crystal, case, theory, remark, activation barrier (from the adsorbed state) [eV], transition-state energy (relative to the separated reactants) [eV], reverse barrier [eV], overall barrier (largest rise from any state to a later one) [eV]
amorphous SiO2 with 4.1 OH per nm², "etch step (*O)2SiF2 + CHF3(g) → (*O)SiF3 + *OCHF2 (CHF3 breaking the Si-O back bond; once the site has reacted with 1 HF), at the Si that starts bonded to F at 1.57, F at 1.58, O at 1.60 and O at 1.61 Å, whose 1.61 Å bond breaks, 1.45 nm² cell", rev-vdW-DF2//r²SCAN+rVV10, "r2SCAN+rVV10 missed its lab check on barriers; one patch of a glass that a learned potential made; one site of one small amorphous model; the saddle may be that of another motion; the surface is metastable, as it has a lower form", 2.28, 1.94, 2.28, 2.28